First-principles data

DFT-PBEsol predicts that ullmannite-type IrSbSe (P213, no. 198) (temperature: 300) has a lattice thermal conductivity along the most conductive direction at room temperature from the Boltzmann transport equation with PBEsol of 19.16 W/(m K), a lattice thermal conductivity along the least conductive direction at room temperature (BTE, PBEsol) of 19.16 W/(m K), a κ_L,max/κ_L,min at room temperature from the PBEsol phonon BTE of 1.00, an average κ_L at room temperature without isotope scattering (PBEsol, phonon BTE) of 19.51 W/(m K), an average fractional linewidth Γ/ω at room temperature from the phonon BTE with PBEsol force constants of 0.3 % and a phonon mean free path at 50% cumulative lattice thermal conductivity at room temperature (BTE, PBEsol) of 174.1 nm. DFT-PBEsol predicts that orthorhombic ZrO2 (Pca21, no. 29) (temperature: 300) has a lattice thermal conductivity along the most conductive direction at room temperature from the Boltzmann transport equation with PBEsol of 10.41 W/(m K), a lowest directional lattice thermal conductivity at room temperature (PBEsol) of 8.00 W/(m K), a κ_L,max/κ_L,min at room temperature from the PBEsol phonon BTE of 1.30, an average κ_L at room temperature without isotope scattering (PBEsol, phonon BTE) of 9.29 W/(m K), an average fractional linewidth Γ/ω at room temperature from the phonon BTE with PBEsol force constants of 1.8 % and a phonon mean free path at 50% cumulative lattice thermal conductivity at room temperature (BTE, PBEsol) of 36.2 nm. DFT-PBEsol gives rhombohedral AlLaO3 (temperature: 300, grain: 20) a lattice thermal conductivity along the most conductive direction at room temperature from the Boltzmann transport equation with PBEsol of 9.31 W/(m K), an average κ_L at room temperature without isotope scattering (PBEsol, phonon BTE) of 8.01 W/(m K), a proportion of heat-carrying phonon scattering caused by 4-phonon interactions at room temperature (Peierls-Boltzmann equation, DFT-PBEsol) of 11 % and a phonon mean free path at 50% cumulative lattice thermal conductivity at room temperature (BTE, PBEsol) of 3.4 nm. DFT-PBEsol gives orthorhombic PdO2 (Pnnm, no. 58) (temperature: 300) a lattice thermal conductivity along the most conductive direction at room temperature from the Boltzmann transport equation with PBEsol of 139.40 W/(m K), a lowest directional lattice thermal conductivity at room temperature (PBEsol) of 72.04 W/(m K), a κ_L,max/κ_L,min (PBEsol, 300 K) of 1.9, an average κ_L at room temperature without isotope scattering (PBEsol, phonon BTE) of 108.83 W/(m K), an average fractional linewidth Γ/ω at room temperature from the phonon BTE with PBEsol force constants of 0.3 % and a relative contribution of phonon coherences to the lattice thermal conductivity at room temperature (BTE, PBEsol) of 0.0 %. DFT-PBEsol predicts that monoclinic Zr2Ba5O9 (P2/c, no. 13) (temperature: 300) has a lattice thermal conductivity along the most conductive direction at room temperature from the Boltzmann transport equation with PBEsol of 1.68 W/(m K), an average κ_L at room temperature without isotope scattering (PBEsol, phonon BTE) of 1.36 W/(m K), a proportion of heat-carrying phonon scattering caused by 4-phonon interactions at room temperature (Peierls-Boltzmann equation, DFT-PBEsol) of 10 % and a phonon mean free path at 50% cumulative lattice thermal conductivity at room temperature (BTE, PBEsol) of 9.2 nm. DFT-PBEsol gives LiCuO2 (C2/m) (temperature: 300) a lattice thermal conductivity along the most conductive direction at room temperature from the Boltzmann transport equation with PBEsol of 30.01 W/(m K), a lattice thermal conductivity along the least conductive direction at room temperature (BTE, PBEsol) of 4.98 W/(m K), a κ_L,max/κ_L,min at room temperature from the PBEsol phonon BTE of 6.02, an average κ_L at room temperature without isotope scattering (PBEsol, phonon BTE) of 14.06 W/(m K), an average fractional linewidth Γ/ω at room temperature from the phonon BTE with PBEsol force constants of 3.9 % and a phonon mean free path at 50% cumulative lattice thermal conductivity at room temperature (BTE, PBEsol) of 14.4 nm. DFT-PBEsol gives tetragonal SrBaB4C4 (I422, no. 97) (temperature: 300) a lattice thermal conductivity along the most conductive direction at room temperature from the Boltzmann transport equation with PBEsol of 23.03 W/(m K), a lowest directional lattice thermal conductivity at room temperature (PBEsol) of 7.89 W/(m K), a κ_L,max/κ_L,min (PBEsol, 300 K) of 2.9, an average κ_L at room temperature without isotope scattering (PBEsol, phonon BTE) of 19.83 W/(m K), an average fractional linewidth Γ/ω at room temperature from the phonon BTE with PBEsol force constants of 1.1 % and a phonon mean free path at 50% cumulative lattice thermal conductivity at room temperature (BTE, PBEsol) of 20.1 nm. DFT-PBEsol predicts that tetragonal TaScO4 (I-4m2, no. 119) (temperature: 300) has a lattice thermal conductivity along the most conductive direction at room temperature from the Boltzmann transport equation with PBEsol of 15.07 W/(m K), a lowest directional lattice thermal conductivity at room temperature (PBEsol) of 4.57 W/(m K), a κ_L,max/κ_L,min (PBEsol, 300 K) of 3.3, an average κ_L at room temperature without isotope scattering (PBEsol, phonon BTE) of 11.57 W/(m K), an average fractional linewidth Γ/ω at room temperature from the phonon BTE with PBEsol force constants of 2.1 % and a relative contribution of phonon coherences to the lattice thermal conductivity at room temperature (BTE, PBEsol) of 3 %. DFT-PBEsol gives rhombohedral IrNaS2 (R-3m, no. 166) (temperature: 300) a lattice thermal conductivity along the most conductive direction at room temperature from the Boltzmann transport equation with PBEsol of 14.80 W/(m K), an average κ_L at room temperature without isotope scattering (PBEsol, phonon BTE) of 10.51 W/(m K), a proportion of heat-carrying phonon scattering caused by 4-phonon interactions at room temperature (Peierls-Boltzmann equation, DFT-PBEsol) of 16 % and a phonon mean free path at 50% cumulative lattice thermal conductivity at room temperature (BTE, PBEsol) of 57.4 nm. DFT-PBEsol gives monoclinic ZrLi2F6 (C2/c, no. 15) (temperature: 300) a lattice thermal conductivity along the most conductive direction at room temperature from the Boltzmann transport equation with PBEsol of 2.28 W/(m K), an average κ_L at room temperature without isotope scattering (PBEsol, phonon BTE) of 1.91 W/(m K), a proportion of heat-carrying phonon scattering caused by 4-phonon interactions at room temperature (Peierls-Boltzmann equation, DFT-PBEsol) of 14 % and a phonon mean free path at 50% cumulative lattice thermal conductivity at room temperature (BTE, PBEsol) of 5.1 nm. DFT-PBEsol predicts that columbite Nb2CaO6 (temperature: 300) has a lattice thermal conductivity along the most conductive direction at room temperature from the Boltzmann transport equation with PBEsol of 4.91 W/(m K), an average κ_L at room temperature without isotope scattering (PBEsol, phonon BTE) of 3.39 W/(m K), a proportion of heat-carrying phonon scattering caused by 4-phonon interactions at room temperature (Peierls-Boltzmann equation, DFT-PBEsol) of 9 % and a phonon mean free path at 50% cumulative lattice thermal conductivity at room temperature (BTE, PBEsol) of 14.8 nm. DFT-PBEsol predicts that Li4ZnWN4 (Pmmn) (temperature: 300) has a lattice thermal conductivity along the most conductive direction at room temperature from the Boltzmann transport equation with PBEsol of 11.22 W/(m K), an average κ_L at room temperature without isotope scattering (PBEsol, phonon BTE) of 9.66 W/(m K), a proportion of heat-carrying phonon scattering caused by 4-phonon interactions at room temperature (Peierls-Boltzmann equation, DFT-PBEsol) of 5 %, a phonon mean free path at 50% cumulative lattice thermal conductivity at room temperature (BTE, PBEsol) of 64.4 nm, a κ_L along a at room temperature (PBEsol, phonon BTE) of 11.22 W/(m K) and a b-axis lattice thermal conductivity κ_lat at room temperature (PBEsol, phonon BTE) of 10.32 W/(m K). DFT-PBEsol predicts that SrTa2S4 (Pmm2) (temperature: 300) has a lattice thermal conductivity along the most conductive direction at room temperature from the Boltzmann transport equation with PBEsol of 18.00 W/(m K), a lowest directional lattice thermal conductivity at room temperature (PBEsol) of 5.38 W/(m K), a κ_L,max/κ_L,min (PBEsol, 300 K) of 3.3, an average κ_L at room temperature without isotope scattering (PBEsol, phonon BTE) of 12.89 W/(m K), an average fractional linewidth Γ/ω at room temperature from the phonon BTE with PBEsol force constants of 0.5 % and a phonon mean free path at 50% cumulative lattice thermal conductivity at room temperature (BTE, PBEsol) of 72.4 nm. DFT-PBEsol gives cubic Bi2Ca3Ge3O12 (Ia-3d, no. 230) (temperature: 300) a lattice thermal conductivity along the most conductive direction at room temperature from the Boltzmann transport equation with PBEsol of 1.46 W/(m K), an average κ_L at room temperature without isotope scattering (PBEsol, phonon BTE) of 1.47 W/(m K), a proportion of heat-carrying phonon scattering caused by 4-phonon interactions at room temperature (Peierls-Boltzmann equation, DFT-PBEsol) of 10 % and a phonon mean free path at 50% cumulative lattice thermal conductivity at room temperature (BTE, PBEsol) of 7.7 nm. DFT-PBEsol predicts that 2H-TaLiSe2 (P63/mmc, no. 194) (temperature: 300) has a lattice thermal conductivity along the most conductive direction at room temperature from the Boltzmann transport equation with PBEsol of 5.17 W/(m K), a lattice thermal conductivity along the least conductive direction at room temperature (BTE, PBEsol) of 1.64 W/(m K), a κ_L,max/κ_L,min at room temperature from the PBEsol phonon BTE of 3.16, an average κ_L at room temperature without isotope scattering (PBEsol, phonon BTE) of 4.08 W/(m K), an average relative phonon linewidth at room temperature (PBEsol) of 3.3 % and a phonon mean free path at 50% cumulative lattice thermal conductivity at room temperature (BTE, PBEsol) of 17.2 nm. DFT-PBEsol gives hexagonal RhCuO2 (P63/mmc, no. 194) (temperature: 300) a lattice thermal conductivity along the most conductive direction at room temperature from the Boltzmann transport equation with PBEsol of 69.60 W/(m K), an average κ_L at room temperature without isotope scattering (PBEsol, phonon BTE) of 72.01 W/(m K), a proportion of heat-carrying phonon scattering caused by 4-phonon interactions at room temperature (Peierls-Boltzmann equation, DFT-PBEsol) of 15 % and a phonon mean free path at 50% cumulative lattice thermal conductivity at room temperature (BTE, PBEsol) of 89.9 nm.